{"formula": "CdPb4S5", "sg": "#166", "xc": "PET-MAD-S 1.6 (machine-learned potential)", "formation energy [eV/atom]": -0.7}
{"formula": "SnSiP2", "sg": "I-42d", "xc": "DFT (LDA)", "remark": "doubtful: it includes the strain energy of another functional's geometry", "formation energy [eV/atom]": 0.0}
{"formula": "SnHg2Be3Se6", "sg": "C2", "xc": "DFT (r2SCAN)", "formation energy [eV/atom]": -0.4}
{"formula": "Al4Ga2P3Sb3", "sg": "#25", "xc": "DFT (PBEsol)", "formation energy [eV/atom]": -0.2}
{"formula": "TiZrN2H2", "sg": "#99", "xc": "DFT (r2SCAN)", "formation energy [eV/atom]": -1.0}
{"formula": "CdTl2GeS4", "sg": "#121", "xc": "MACE-MPA-0 (machine-learned potential)", "formation energy [eV/atom]": -0.5}
{"formula": "BiNiO3", "sg": "R3m", "xc": "MS-B86bl", "remark": "doubtful: it includes the strain energy of another functional's geometry", "formation energy [eV/atom]": -0.8}
{"formula": "SnV2HfS8", "sg": "#10", "xc": "PET-OMat-S (machine-learned potential)", "remark": "doubtful: it includes the strain energy of another functional's geometry", "formation energy [eV/atom]": -0.8}
{"formula": "Al5AuMoNb", "sg": "#25", "xc": "DFT (LDA)", "formation energy [eV/atom]": -0.4}
{"formula": "CsClF6", "sg": "#166", "xc": "hybrid DFT (HSE06)", "formation energy [eV/atom]": -1.1}
{"formula": "PtLa", "sg": "#194", "xc": "DFT (LDA)", "formation energy [eV/atom]": -1.1, "experiment": "PtLa (Cmcm): formation enthalpy = -199 kJ/mol (298 K, high temperature calorimetry)"}
{"formula": "Ga5NPAs3", "sg": "#8", "xc": "PET-OMat-S+D3(BJ) (machine-learned potential)", "formation energy [eV/atom]": -0.3}
{"formula": "ScS4", "sg": "#124", "xc": "MACE-MPA-0 (machine-learned potential)", "formation energy [eV/atom]": -0.7}
{"formula": "PdNbSe", "sg": "P213", "xc": "DFT (r2SCAN)", "formation energy [eV/atom]": -0.2}
{"formula": "Pb2Zn2Ba3Ge2", "sg": "#8", "xc": "hybrid DFT (HSE06)", "formation energy [eV/atom]": -0.5}
{"formula": "CsLaSeTe", "sg": "#160", "xc": "TPSS", "formation energy [eV/atom]": -1.7}